Co3Fe (Pmm2, #25), ε_biax = +0.5% in the (001) plane by rev-vdW-DF2 → magnetization M 1.76 μB/atom
Ag3V (Pm-3m, #221) by PW91 → magnetization M 0.87 μB/atom
BiSbCr2O6 (R3, #146) by rVV10+U → magnetization M 0.60 μB/atom
PtCo2Fe3 (Cmmm, #65) by rSCAN → magnetization M 2.19 μB/atom
Pd3Ni5 (I4/mmm, #139) by vdW-DF-C09 → magnetization M 0.57 μB/atom
In2MnSr (P4/nmm, #129), using the SrMnBi2 cell parameters by PBE → magnetization M 0.00 μB/atom
AlCuMn2 (Pmmm, #47) by LDA → magnetization M 1.10 μB/atom
NiNa5SO2 (P4/mmm, #123), +2% biaxial strain parallel to (100), zero out-of-plane strain by PBEsol → magnetization M 0.11 μB/atom
Au3Ni5 (I4/mmm, #139) by LDA → magnetization M 0.25 μB/atom
cobalt ferrite (CoFe2O4) (Fd-3m, #227), ε_biax = -1% in the (001) plane by PBE → magnetization M 0.71 μB/atom [measured: unstrained CoFe2O4 (spinel, Fd-3m): saturation moment per atom = 0.529 μB]
KMnZrF7 (Cmcm) by PBE+U → magnetization M 0.50 μB/atom
Ti2Mo2CN3 (P3m1), -1.5% uniaxial strain along [0001] by rSCAN (remark: doubtful) → magnetization M 0.20 μB/atom